crystal & case & method & remark & result \\
\hline
SiSe$_{2}$(110)/cubic ZnS(110) stack & - & r2SCAN+rVV10 with HSE06 band edges & - & band offset VBM(SiSe$_{2}$) − VBM(ZnS) 0.02 eV; band offset CBM(SiSe$_{2}$) − CBM(ZnS) -0.72 eV \\
CuAl(10$\bar{1}$) on a Ta$_{3}$N$_{5}$(001) substrate & - & r2SCAN+rVV10 with HSE06 band edges & this method failed a lab check: a barrier's change between two metals on one substrate & electron injection barrier 0.11 eV; hole injection barrier 2.13 eV \\
LiCl(110)/Ni(001) interface & - & r2SCAN+rVV10 & - & equilibrium interface separation d$_{eq}$ 2.24 Å \\
Lu/Cd$_{2}$SeTe(110) contact & - & r2SCAN with HSE06 band edges & this method failed a lab check: a barrier's change between two contacts on one III–V crystal; this method failed a lab check: a barrier's change between two nitrides or other such compounds on Si or Ge & electron injection barrier -0.34 eV; hole injection barrier 1.44 eV \\
Ra(110) on a NaI(110) substrate & - & r2SCAN+rVV10 with HSE06 band edges & this method failed a lab check: a barrier's change between two metals on one substrate & electron injection barrier 0.61 eV; hole injection barrier 3.85 eV \\
β-MoTe$_{2}$(001) on a Mg$_{2}$Sn(111) substrate & - & r2SCAN+rVV10 & - & shortest film–substrate distance 2.91 Å; interface dipole 1.28 eV \\
SrBi$_{2}$Ta$_{2}$O$_{9}$(100) on a CuBr(100) substrate & - & r2SCAN+rVV10 & - & work of interfacial separation 0.80 J/m2; shortest film–substrate distance 1.94 Å; interface dipole -0.33 eV \\
N substituting for Si at the Er$_{3}$Si$_{5}$(11$\bar{2}$1)/Si(001) interface & 1.69×10¹⁴ per cm² & r²SCAN & another sort of site lies lower; a lone dopant may differ; an idealized interface; this method failed its lab check & energy difference, interstitial in the Si interior minus principal interface site 2.33 eV; energy on the substitutional site in the interior of Si relative to the main interface site 2.48 eV; energy at the substitutional site in the seventh Si atomic layer relative to the main interface site 2.36 eV; energy at the substitutional site in the third Si atomic layer relative to the main interface site 1.60 eV; relative energy when substituting for Si in the first Si atomic layer (main interface site = 0) 0.94 eV; relative energy E$_{rel}$ at the silicon site in the 1st atomic plane of Er$_{3}$Si$_{5}$ (main interface site taken as zero) 0.02 eV \\
β-silicon nitride-type Si$_{3}$N$_{4}$(0001)/CuZn(110) interface & - & r2SCAN+rVV10 & - & equilibrium interface separation d$_{eq}$ 1.62 Å \\
CuZn/GaN(000$\bar{1}$) contact & - & r²SCAN & - & specific interface energy γ$_{i}$ 1.38 J/m2 \\
PrMg$_{2}$(111) on a BaAu$_{2}$O$_{4}$(100) substrate & - & r2SCAN+rVV10 & - & shortest film–substrate distance 1.93 Å \\
GaAs(110) on a ZnGa$_{2}$O$_{4}$(110) substrate & - & r2SCAN+rVV10 & - & work of interfacial separation 1.15 J/m2; shortest film–substrate distance 1.93 Å; interface dipole -0.03 eV \\
hexagonal Si$_{3}$N$_{4}$(0001) on a Cd$_{2}$GeAs$_{4}$(100) substrate & - & r2SCAN+rVV10 & - & work of interfacial separation 1.72 J/m2; shortest film–substrate distance 1.89 Å; interface dipole 0.32 eV \\
Bi$_{2}$TeO$_{6}$(010)/Sr$_{3}$Ti$_{2}$O$_{7}$(001) stack & - & r2SCAN+rVV10 with HSE06 band edges & - & band offset VBM(Bi$_{2}$TeO$_{6}$) − VBM(Sr$_{3}$Ti$_{2}$O$_{7}$) -0.33 eV; band offset CBM(Bi$_{2}$TeO$_{6}$) − CBM(Sr$_{3}$Ti$_{2}$O$_{7}$) -0.81 eV \\
monolayer BiOBr on In(001) & - & r2SCAN+rVV10 with HSE06 band edges & this method failed a lab check: a barrier's change between two contacts, against spectra & hole injection barrier 3.463 eV \\
I41/a NbO2(100) on R-3m RbSmO2(0001) & - & r2SCAN+rVV10 with HSE06 band edges & 4f levels left out & band offset VBM(NbO$_{2}$) − VBM(RbSmO$_{2}$) -0.38 eV; band offset CBM(NbO$_{2}$) − CBM(RbSmO$_{2}$) -3.75 eV \\